Calculated properties

Q: What does PET-OMAD-S (machine-learned potential) give for a 2D form of BiScSb2Se2Te4?
A: The ΔE_mix vs. isostructural 2D BiSb3Se2Te4 and 2D BiSc3Se2Te4 is -3.042 meV per atom.